Q: What does DD-PBE0 on HSE06 geometries give for Al-site Tc in alpha-Al2O3 (charge +3, spin 1/2, about C1 symmetry, nucleus: Al with 6 O at 1.81 to 2.08 Å, 3.61 Å from the atom with the most spin)?
A: The ²⁷Al quadrupolar coupling constant is 4.75 MHz and the Voronoi spin population of the atom is 0.004 electrons.

Task: estimate the PBEsol on HSE06 geometries result for a Be–Li defect pair (Be_Al–Li_Al) in Al1 N1 (charge -1, spin 1, about C1 symmetry, nucleus: Al with 4 N at 1.87 to 1.91 Å, 4.64 Å from the atom with the most spin).
Answer: ²⁷Al quadrupolar coupling constant 4.76 MHz and Voronoi spin population of the atom -0.001 electrons